Formula	System	Functional	Remark	Result
amorphous InGaZnO_x (In/Ga/Zn molar ratio 1/4/1)	O atom (bonded to 2 Ga and 2 Zn; 2.46 Å from the defect) at an O vacancy holding two H (charge 0; as two H on metals; the missing O was bonded to 3 Ga and 1 Zn; nearest metals Ga at 1.7 Å, Ga at 2.0 Å, Ga at 2.4 Å, Zn at 2.7 Å and Ga at 3.5 Å)	r2SCAN	such values missed their lab check; a learned potential made the glass	electric quadrupole coupling constant C_Q of the O-17 nucleus -3.08 MHz; electric field gradient asymmetry parameter 0.30
amorphous InGaO_x (In/Ga = 1/5)	O atom (neighbours Ga at 1.87 Å (which has 4 O), Ga at 1.88 Å (5 O), Ga at 1.90 Å (3 O); 2.64 Å from the defect) at interstitial H (charge -1; as H on metal; nearest metals Ga at 1.5 Å, Ga at 3.0 Å, Ga at 3.0 Å, Ga at 3.2 Å and Ga at 3.3 Å)	LAK on r²SCAN geometries	such values missed their lab check; a learned potential made the glass; usually not the lowest form at this charge	electric quadrupole coupling constant C_Q of the O-17 nucleus 5.33 MHz; electric field gradient asymmetry parameter 0.30
amorphous GaZnO_x (Ga/Zn = 1/2)	O atom (bonded to 2 Ga and 1 Zn; 2.46 Å from the defect) at an O vacancy with one H 3.9 Å away (charge -1; as H on metal; the missing O was bonded to 1 Ga and 3 Zn; the metals nearest to the vacant site are Zn at 1.5 Å, Zn at 1.6 Å, Zn at 1.8 Å, Zn at 2.0 Å and Zn at 3.3 Å)	HSE06 on r²SCAN geometries	such values missed their lab check; a learned potential made the glass; metals trap two of the electrons, and in HSE06 such forms are almost never as stable as charge +1	electric quadrupole coupling constant C_Q of the O-17 nucleus -4.74 MHz
amorphous InGaZnO_x (In/Ga/Zn molar ratio 3/1/1)	O atom (bonded to 1 In, 1 Ga and 1 Zn; to 2 In, 1 Ga and 1 Zn without the defect; 3.37 Å from the defect) at an O vacancy holding two H (charge 0; as two H on metals; the missing O was bonded to 4 In; nearest metals In at 2.1 Å, In at 2.2 Å, In at 2.4 Å, In at 2.6 Å and In at 3.8 Å)	r2SCAN	such values missed their lab check; a learned potential made the glass; the structure isn't a minimum in HSE06	electric quadrupole coupling constant C_Q of the O-17 nucleus 4.49 MHz; electric field gradient asymmetry parameter 0.73
amorphous InGaZnO_x (In/Ga/Zn molar ratio 2/1/3)	O atom (bonded to 4 Zn; 3.70 Å from the defect) at an O vacancy with one H 3.7 Å away (charge +1; as H on metal; the missing O was bonded to 3 In and 2 Zn; the metals nearest to the vacant site are Zn at 2.2 Å, In at 2.2 Å, In at 2.3 Å, In at 2.5 Å and Zn at 2.5 Å)	LAK on r²SCAN geometries	such values missed their lab check; a learned potential made the glass; the sign means little, as η is near 1	electric quadrupole coupling constant C_Q of the O-17 nucleus -1.78 MHz
amorphous GaZnO_x (Ga/Zn = 1/5)	O atom (bonded to 1 Ga and 2 Zn; 3.30 Å from the defect) at interstitial H (charge +1; as a hydroxyl; nearest metals Zn at 2.4 Å, Zn at 2.5 Å, Zn at 2.6 Å, Zn at 2.6 Å and Ga at 2.8 Å)	r2SCAN	such values missed their lab check; a learned potential made the glass	electric quadrupole coupling constant C_Q of the O-17 nucleus 3.24 MHz; electric field gradient asymmetry parameter 0.60
amorphous InZnO_x (In/Zn = 2/1)	O atom (bonded to 3 In and 1 Zn; 2.86 Å from the defect) at an O vacancy holding one H (charge +1; as H on metal; the missing O was bonded to 3 In and 1 Zn; nearest metals In at 2.0 Å, Zn at 2.2 Å, In at 2.2 Å, In at 2.7 Å and Zn at 3.3 Å)	LAK on r²SCAN geometries	such values missed their lab check; a learned potential made the glass	electric quadrupole coupling constant C_Q of the O-17 nucleus -2.18 MHz
amorphous InZnO_x (In/Zn = 1/2)	O atom (bonded to 1 In and 3 Zn; 3.15 Å from the defect) at an O vacancy holding two H (charge +2; as one H on metal and a hydroxyl; the missing O was bonded to 2 In and 1 Zn; nearest metals Zn at 1.9 Å, In at 2.0 Å, In at 2.0 Å, In at 3.2 Å and Zn at 3.9 Å)	r2SCAN	such values missed their lab check; a learned potential made the glass	electric quadrupole coupling constant C_Q of the O-17 nucleus 3.26 MHz; electric field gradient asymmetry parameter 0.75
amorphous InGaZnO_x (In/Ga/Zn molar ratio 1/2/1)	O atom (neighbours Ga at 1.84 Å (which has 4 O), Ga at 1.85 Å (4 O), Ga at 2.03 Å (5 O); 2.85 Å from the defect) at interstitial H (charge -1; as H on metal; nearest metals Ga at 1.5 Å, Ga at 2.6 Å, Ga at 2.8 Å, Ga at 3.4 Å and Zn at 3.4 Å)	LAK on r²SCAN geometries	such values missed their lab check; a learned potential made the glass; usually not the lowest form at this charge; includes a lasting rearrangement of the glass	electric quadrupole coupling constant C_Q of the O-17 nucleus 6.14 MHz; electric field gradient asymmetry parameter 0.35
amorphous InGaZnO_x (In/Ga/Zn molar ratio 2/3/1)	O atom (bonded to 3 In and 1 Ga; 2.66 Å from the defect) at an O vacancy (charge +2; the missing O was bonded to 2 In and 2 Ga; nearest metals Ga at 2.4 Å, In at 2.5 Å, Ga at 2.6 Å, In at 2.9 Å and In at 3.6 Å)	r2SCAN	such values missed their lab check; a learned potential made the glass	electric quadrupole coupling constant C_Q of the O-17 nucleus -1.78 MHz; electric field gradient asymmetry parameter 0.44
InGaZnO₄ in a low-density amorphous state at 5.53 g/cm³	O atom (bonded to 1 In, 1 Ga and 1 Zn; 2.83 Å from the defect) (the higher in coupling of 2 such) at an O vacancy holding two H (charge 0; as two H on metals; the missing O was bonded to 3 In and 1 Ga; nearest metals Ga at 1.9 Å, In at 2.3 Å, In at 2.4 Å, In at 2.8 Å and Zn at 3.3 Å)	r2SCAN	such values missed their lab check; a learned potential made the glass; includes a lasting rearrangement of the glass; the sign means little, as η is near 1	electric quadrupole coupling constant C_Q of the O-17 nucleus 4.04 MHz; electric field gradient asymmetry parameter 0.96
amorphous InGaO_x (In/Ga = 1/2)	O atom (bonded to 1 In and 2 Ga; 3.03 Å from the defect) at interstitial H (charge -1; as H on metal; nearest metals Ga at 1.8 Å, In at 2.0 Å, In at 2.7 Å, Ga at 3.2 Å and In at 3.4 Å)	HSE06 on r²SCAN geometries	such values missed their lab check; a learned potential made the glass; usually not the lowest form at this charge	electric quadrupole coupling constant C_Q of the O-17 nucleus 4.85 MHz
amorphous InGaO_x (In/Ga = 2/1)	O atom (bonded to 3 In; 2.56 Å from the defect) at an O vacancy holding one H (charge +1; as H on metal; the missing O was bonded to 4 In; nearest metals In at 2.0 Å, In at 2.2 Å, In at 2.3 Å, In at 2.6 Å and In at 3.6 Å)	LAK on r²SCAN geometries	such values missed their lab check; a learned potential made the glass	electric quadrupole coupling constant C_Q of the O-17 nucleus 5.18 MHz
amorphous GaZnO_x (Ga/Zn = 1/1)	O atom (bonded to 2 Ga and 1 Zn; 3.07 Å from the defect) at an O vacancy (charge 0; the missing O was bonded to 2 Ga and 1 Zn; nearest metals Ga at 1.2 Å, Ga at 1.7 Å, Zn at 2.7 Å, Ga at 3.1 Å and Zn at 3.3 Å)	r2SCAN	such values missed their lab check; a learned potential made the glass	electric quadrupole coupling constant C_Q of the O-17 nucleus 4.78 MHz; electric field gradient asymmetry parameter 0.44
amorphous InZnO_x (In/Zn = 1/3)	O atom (bonded to 1 In and 3 Zn; 3.07 Å from the defect) at an O vacancy with one H 3.0 Å away (charge -1; as H on metal; the missing O was bonded to 1 In and 3 Zn; the metals nearest to the vacant site are Zn at 1.4 Å, Zn at 1.5 Å, In at 2.1 Å, Zn at 2.5 Å and Zn at 3.2 Å)	r2SCAN	such values missed their lab check; a learned potential made the glass; it may ionize in a larger cell; metals trap two of the electrons, and in HSE06 such forms are almost never as stable as charge +1	electric quadrupole coupling constant C_Q of the O-17 nucleus -1.30 MHz; electric field gradient asymmetry parameter 0.77
amorphous InGaZnO_x (In/Ga/Zn molar ratio 4/1/1)	O atom (bonded to 1 In, 1 Ga and 2 Zn; 3.95 Å from the defect) at an O vacancy with one H 3.2 Å away (charge -1; as H on metal; the missing O was bonded to 2 In, 1 Ga and 1 Zn; the metals nearest to the vacant site are Ga at 1.5 Å, In at 1.9 Å, In at 2.1 Å, Ga at 3.7 Å and In at 3.8 Å)	r2SCAN	such values missed their lab check; a learned potential made the glass; it may ionize in a larger cell; metals trap two of the electrons, and in HSE06 such forms are almost never as stable as charge +1; includes a lasting rearrangement of the glass	electric quadrupole coupling constant C_Q of the O-17 nucleus -3.17 MHz; electric field gradient asymmetry parameter 0.87